First-principles data

| formula | theory | remark | adatom adsorption energy, E_ads = E(slab+atom) − E(slab) − E(atom) [eV] |
|---|---|---|---|
| isolated Co adatom on Cu(100) with 25% Mn in the top layer | PBEsol | the same calculation in r2SCAN+rVV10 missed its lab check on metal adatoms; the added element's arrangement is assumed | -4.067 |
| a single Cu adatom on W(110) under 3% of biaxial tension | PBEsol | the same calculation in r2SCAN+rVV10 missed its lab check on metal adatoms | -3.955 |